Carbon at the oxygen position adjacent to carbon at the oxygen position in o-HfO$_2$ [Pca2$_1$, No. 29] (defect charge -1, O site with CN = 4, C1 point symmetry) was studied in HSE06 at r²SCAN's lattice, where its bond length C-C (at the defect) equals 1.478 Å.
Si$_2$Cl$_6$* dissociating to SiCl$_2$SiCl$_3$* + Cl* on Ni/Si-terminated NiSi(111) at 1.9 acac/nm² (1.54 nm² cell, acac: acetylacetonate) was studied in RPBE//rev-vdW-DF2 (remark: the reactant is unbound in this method, so this means little), where its activation barrier from the adsorbed reactant equals 1.39 eV.
B on C's site next to vanadium (V, which isn't a vacancy) on Si's site in 4H-SiC [P63mc] (4H polytype, charge -1, spin 1/2, on the quasi-cubic site of C and the quasi-cubic site of Si, about Cs symmetry, nucleus: B with 3 Si at 1.92 to 1.93 Å and 1 V at 2.00 Å, part of the defect, 2.0 Å from the atom with the most spin) was studied in DD-PBE0 on HSE06 geometries (remark: a mean over unlike nuclei or directions; sensitive to the k-mesh), where its isotropic ¹¹B hyperfine coupling a equals -20.2 MHz, its axial ¹¹B hyperfine coupling b (A∥ = a + 2b) equals 1.57 MHz, its quadrupole coupling eQVzz/h of ¹¹B equals 0.16 MHz and its net spin on the atom (in its Voronoi cell) equals -0.028 electrons.
Within B3LYP-D4/C-PCM, the second intermediate in the aqueous cleavage of the Ge-O bond of Ge(OH)3-OSiH3 (a cluster model of SiGe's oxide) by H3PO4 (2 further explicit waters, etchant at 1 mol/L, associative path; at this point: adduct) is found to have a Ge-O distance (bond to the leaving group) of 2.063 Å.
One Kr atom in hydrogenated amorphous silicon (a-Si:H) containing 10% hydrogen (H$_{12}$Si$_{108}$ supercell) (at one cell's bottleneck, in a ring of 8 Si atoms, centred 1.65 Å from the nearest atom of the undisturbed glass, closest contact Kr to H 2.54 Å, at the transition state) was studied in r²SCAN+rVV10 (remark: a learned potential made the glass; bonds of the glass change; a lower path may be missing), where its Bader charge of Kr equals -0.08 e, its largest displacement of an atom of the glass equals 1.89 Å, its strain energy of the glass equals 3.41 eV and its strain energy that stays once the gas is removed equals 2.05 eV.
Within scalar-relativistic r²SCAN, a free pair of neutral rhenium and osmium atoms (lowest electronic state found, unrestricted calculation) is found to have an expectation value of S² (1 Å apart) of 3.76, an expectation value of S² (1.1 Å apart) of 3.76, an expectation value of S² (1.2 Å apart) of 3.76, an expectation value of S² (1.3 Å apart) of 3.76, an expectation value of S² (1.4 Å apart) of 3.76 and an expectation value of S² (1.5 Å apart) of 3.77.
WO$_2$(OH)-OWO$_2$OH (WO$_3$ cluster model) + F⁻ at TS1 of aqueous W-O bond cleavage (no further explicit waters, etchant at 1 mol/L, a path on which the metal first binds the new group; at this point: W-F forms and H transfer) was studied in B3LYP-D4/C-PCM, where its W-O distance (bond to the leaving group) equals 1.910 Å, its magnitude of the imaginary frequency equals 261 cm-1, its W-F distance (forming bond) equals 2.453 Å and its angle between the forming bond and the bond to the leaving group equals 80 degrees.
Within DFT (PBEsol), Y,W-codoped polar orthorhombic ZrO$_2$ (Pca2₁) with 12.5% Y and 6.25% W on the cation sites (zero external stress, one special quasi-random Zr$_{26}$Y$_4$W$_2$O$_{64}$ cell, domain-wall-free switching with interchange of the spacer and polar layers) (remark: not checked against measurements) is found to have a switching barrier of 22.2 meV per formula unit, an energy of the reversed state relative to the start, with the dopants left in place of 3.1 meV per formula unit and a spontaneous polarization (half the charge switched along c) of 48.8 μC/cm².
Within harmonic transition-state theory on optB88-vdW//rev-vdW-DF2, the surface reaction SiH$_4$_ad → SiH$_3$_ad + H_ad on Si-terminated WSi$_2$(112) (tetragonal phase) in the presence of 14.5 coadsorbed O per nm² (simulation cell of 1.24 nm² in the surface plane) (remark: the same calculation in rev-vdW-DF2 missed its lab check on clean surfaces' barriers; the layer has a lower arrangement that the search missed; the barrier may be too high, as the path starts above the reactants' lowest state; the surface itself rearranges; the layer rearranges into a higher form than its reference, and a lower one may exist; may include a further rebuilding of the surface) is found to have a log10 of the reaction probability per collision from the gas (300 °C, if the layer doesn't block it) of -20.3.
Within harmonic transition-state theory on rev-vdW-DF2, the reaction Cu(P(CH3)3)(Cp)* → Cu(P(CH3)3)* + (Cp)* on Al-terminated θ-CuAl2(001) precovered with 6.0 C2H5 per nm² (simulation cell of 1.83 nm² in the surface plane) (remark: this method missed its lab check on clean surfaces' barriers; the surface itself rearranges; it may split as it lands; the saddle has no imaginary mode on a rigid slab; the layer rearranges into a higher form than its reference, and a lower one may exist; the search may have missed a lower arrangement of the layer; getting through the layer probably has a higher barrier; may be too fast, as any rise to the separated fragments isn't counted) is found to have a log10 of the forward rate constant in s⁻¹ (200 °C) of -12.6, a log10 of the forward rate constant in s⁻¹ (300 °C) of -8.8 and a log10 of the forward rate constant in s⁻¹ (400 °C) of -6.1.
a short-circuited IrO$_2$(100)/Hf$_{0.5}$Zr$_{0.5}$O$_2$(001)/IrO$_2$(100) capacitor with a polar Pca2_1 film and O-terminated electrodes (8 cation planes thick, ordered alloy, rutile IrO2 strained to fit the film, abrupt single-domain model, polarization counted from cubic fluorite, with 1/2 N added for each outermost cation at its top interface, at the bottom electrode) was studied in r²SCAN+rVV10 (remark: this method missed its lab check; an electrode reconstructed; includes any change in the interface's bonding), where its change in the electron barrier on polarization switching (pointing away from the electrode minus toward it) equals 1.95 eV and its effective screening length equals 0.215 Å.
Within LAK on r²SCAN geometries, a Zn atom (bonded to 4 O at 1.90 to 2.09 Å) in amorphous Ga-Zn oxide (Ga:Zn = 2:1) (defect-free, quenched sample 8) (remark: such values missed their lab check; a learned potential made the glass) is found to have a quadrupole coupling C_Q of ⁶⁷Zn of 25.8 MHz.
Within harmonic transition-state theory on rev-vdW-DF2, H loss from cyclo[CCH$_2$CH$_2$CHCHCH$_2$CH$_2$CH]* to the surface, giving cyclo[CCH$_2$CH$_2$CHCHCH$_2$CHCH]* + H*, on Rh(100) (remark: this method missed its lab check on barriers) is found to have a log10 of the forward rate constant in s⁻¹ (200 °C) of 12.9, a log10 of the forward rate constant in s⁻¹ (300 °C) of 12.9, a log10 of the forward rate constant in s⁻¹ (400 °C) of 12.9 and a log10 of the backward rate constant in s⁻¹ (300 °C, per site at unit coverages) of 6.7.
Within RPBE, a Si dangling bond (backed by two Si and one Ge, a centre of the Pb family) near the interface of SiO$_2$ on Si$_{0.75}$Ge$_{0.25}$(001) strained to the silicon lattice (0.9 Å into the Si0.75Ge0.25 from interface 1, total charge 0, reaction: Si-H + H2S → Si-SH + H2) (remark: one path at one site in one model; the reactants have a lower arrangement; the products have a lower arrangement; not checked against measurements) is found to have a reaction energy (final less initial state) of 0.04 eV.
gaseous SbFBr (name: bromofluoroantimony) was studied in binary-encounter-Bethe (BEB) theory on G0W0 levels//ωB97X-D3(BJ) (remark: not checked against measurements), where its electron energy at the peak of the ionization cross section equals 66 eV.
Within r²SCAN+rVV10//rev-vdW-DF2, the reaction Mo(CH2CHCH2)Cp(CO)2* → MoCp(CO)2* + CH2CHCH2* on Mo(110) precovered with 4.6 NH per nm² (simulation cell of 1.75 nm² in the surface plane) (remark: the same calculation in rev-vdW-DF2 missed its lab check on clean surfaces' barriers; the barrier may be too high, as the path starts above the reactants' lowest state; the saddle has no imaginary mode on a rigid slab) is found to have an activation barrier from the adsorbed reactant of 0.54 eV and an energy of the transition state relative to the gas-phase reactant of -4.71 eV.
an adsorbed Mo atom on the Si-terminated Mo$_3$Si(110) surface precovered with 5.9 O atoms/nm² (simulation cell of 1.35 nm² in the surface plane) was studied in rev-vdW-DF2 (remark: this method missed its lab check on clean surfaces; the layer rearranges into a higher form than its reference, and a lower one may exist), where its formation energy (against Mo(s)) equals 0.87 eV and its change in adsorption energy from the clean surface (positive if weaker) equals -0.32 eV.
A surface Ti atom (bonded to 5 O, and to F of the adsorbate; 0.7 Å below the adsorbate-free surface's top heavy atom; one of 2 alike) beside intact adsorbed SiF4 on clean anatase TiO$_2$(101) surface (at a coverage of 0.86/nm²) was studied in HSE06 ΔSCF on r²SCAN+rVV10 geometries (remark: its lab check passed, but had no case like this; at best metastable, as a reacted form is lower; less sure for a transition metal in a compound), where its core-level Ti 2p3/2 binding-energy shift (relative to the substrate's own line) equals 0.02 eV.
gaseous Li(dmae) (name: (2-dimethylaminoethoxo)lithium) was studied in binary-encounter-Bethe (BEB) theory on Hartree-Fock orbitals with an ωB97M-V threshold (remark: this method missed its lab check), where its peak total electron-impact ionization cross section equals 16.2 Å².
hydrogen interstitial near the heterointerface of an amorphous ZrO$_2$ film on amorphous Al$_2$O$_3$ (0.3 Å from interface 2 in a-Al$_2$O$_3$, bonded to 1 O for q = +1 and to 2 Zr for q = -1, E$_F$ at the VBM of a-ZrO$_2$, relative to H$_2$ molecules) was studied in HISS (remark: one site in one model; the H stays a proton, with its electrons on the stack's own atoms; not checked against measurements), where its formation energy (charge 0) equals 1.78 eV.
A C atom (bonded to 3 H and N; one of 2 alike) of intact adsorbed AlH3(NEtMe2) on bare (111)-oriented copper surface (at a coverage of 1.14/nm²) was studied in r²SCAN on r²SCAN+rVV10 geometries (remark: at best metastable, as a reacted form is lower), where its Bader charge of C (ground state) equals 0.34 e.
Within r²SCAN+rVV10, the rearranged bare (0001) surface of β-Si$_3$N$_4$ after bromine replaces 4.0 nitrogen atoms per square nanometer in a ratio of 3 Br to one N (lateral cell area of 1.50 nm²) (remark: a rebuilt layer, which a real surface needn't reach; from a provisional projection) is found to have a mean Br-Si ICOHP (added Br bonded to 1 Si) of -6.87 eV and a mean Br-Si bond order ICOBI (added Br bonded to 1 Si) of 0.90.
the aqueous equilibrium [Ca(H2O)9]²⁺ + Br⁻ ⇌ [CaBr(H2O)6]⁺ + 3 H2O was studied in ωB97M-V/SMD//B3LYP-D4 with no outer waters (remark: this method missed its lab check; the method's mean absolute error on like measurements is 9.3 log units), where its log10 of the binding constant at 25 °C equals 6.1 and its standard Gibbs energy of reaction at 25 °C equals -34.9 kJ/mol.
An O atom (bonded to 1 Ga and 2 Zn; 3.12 Å from the defect) at an O vacancy (charge 0; the missing O was bonded to 4 Zn; nearest metals Zn at 1.6 Å, Zn at 1.7 Å, Zn at 1.8 Å, Zn at 1.8 Å and Ga at 3.5 Å) in non-crystalline In–Ga–Zn oxide with [In]:[Ga]:[Zn] = 1:1:4 was studied in r2SCAN meta-GGA (remark: not checked against measurements; a learned potential made the glass; with the core hole its sign may differ), where its initial-state O 1s binding-energy shift (relative to its element's mean in the defect-free film) equals 0.18 eV and its initial-state O 1s binding-energy shift (relative to the same atom without the defect) equals 0.02 eV.
Within rev-vdW-DF2, solid Co(C10H16BN4)2 (C10H16BN4 has SMILES Cc1cc(C)n([BH2-]n2nc(C)cc2C)n1) (molecular solid, space group: P21/c, formula units per primitive cell: 4) is found to have a mean Co-N bond length of 1.964 Å, a shortest intermolecular B-H contact of 2.77 Å, a shortest intermolecular H-H contact of 2.16 Å, a shortest intermolecular C-H contact of 2.75 Å and a shortest intermolecular Co-C contact of 4.10 Å.
An In atom (bonded to 5 O; 3.59 Å from the defect) at an O vacancy with one H 2.7 Å away (charge -1; as H on metal; the missing O was bonded to 1 In and 3 Zn; the metals nearest to the vacant site are Zn at 1.6 Å, Zn at 1.8 Å, In at 2.0 Å, Zn at 2.2 Å and Zn at 3.1 Å) in non-crystalline In–Ga–Zn oxide with [In]:[Ga]:[Zn] = 5:1:6 was studied in r2SCAN meta-GGA (remark: not checked against measurements; a learned potential made the glass; it may ionize in a larger cell; metals trap two of the electrons, and in HSE06 such forms are almost never as stable as charge +1; without the cell's charged background, about 0.2 eV higher per unit of positive charge; with the core hole its sign may differ), where its initial-state In 1s binding-energy shift (relative to its element's mean in the defect-free film) equals 0.39 eV and its initial-state In 1s binding-energy shift (relative to the same atom without the defect) equals 0.10 eV.
Within HSE06 hybrid DFT, antisite silicon on the hafnium sublattice adjacent to titanium at the hafnium position in HfSiO$_4$ [I4$_1$/amd, No. 141] (charge +1, spin 1/2, about C1 symmetry, nucleus: Hf with 8 O at 2.07 to 2.48 Å, 2.16 Å from the atom with the most spin) (remark: the isotropic part lacks core polarization) is found to have a principal ¹⁷⁷Hf hyperfine value (smallest in size) of -15.1 MHz, a principal ¹⁷⁷Hf hyperfine value (middle in size) of -16.2 MHz and a principal ¹⁷⁷Hf hyperfine value (largest in size) of -17.4 MHz.
Within HISS, an O dangling bond (backed by one Hf) with added H near the interface of amorphous HfO2 on monolayer MoS2 (2.0 Å into the a-HfO$_2$ from interface 1) (remark: one site in one model; shallow levels aren't counted; a lower structure may be missing) is found to have a stable charge across the gap of monolayer MoS2 of 0.00 e.
interstitial H near the HfO$_2$/Si(001) interface (0.7 Å into the amorphous HfO2 from interface 1, the upper (001) face of Si against HfO2, bonded to 1 O at charge +1, bonded to 1 Hf + 1 Si at charge -1) was studied in TASK (remark: one site in one model; one charge is only metastable; its rebonding leaves an atom further out short of a bond; the same calculation in HSE06 missed its lab check), where its transition level above valence band of Si (0/-1) equals -0.11 eV.
Within r²SCAN+rVV10, the reaction Y(OCH3)3* → Y vacancy + Y(OCH3)3(g) at a top Y atom (originally bonded to 3 O and 3 F) on Y$_2$O$_3$(111) (bixbyite, Ia-3, fluorinated surface, 3.1 F/nm²) (lateral cell area of 1.94 nm²) (remark: not checked against measurements) is found to have a desorption energy of the etch product of 8.79 eV.
An H atom (neighbours Zn at 1.58 Å (which has 3 O), In at 2.23 Å (5 O); nearest O at 2.47 and 2.54 Å) at interstitial H (charge -1; as H on metal; nearest metals Zn at 1.6 Å, In at 2.2 Å, Zn at 2.6 Å, Ga at 2.7 Å and Ga at 3.1 Å) in non-crystalline In–Ga–Zn oxide with [In]:[Ga]:[Zn] = 1:3:6 was studied in LAK on r²SCAN geometries (remark: such values missed their lab check, which had only other elements; a learned potential made the glass; usually not the lowest form at this charge; includes a lasting rearrangement of the glass), where its quadrupole coupling C_Q of ²H equals 0.079 MHz and its field-gradient asymmetry η equals 0.10.
the reaction NiCpN* → NiN* + (Cp)* on Al-terminated NiAl(100) was studied in RPBE//rev-vdW-DF2 (remark: no saddle, and the path may rise further), where its energy of the proposed path's top above the adsorbed reactant equals 0.21 eV.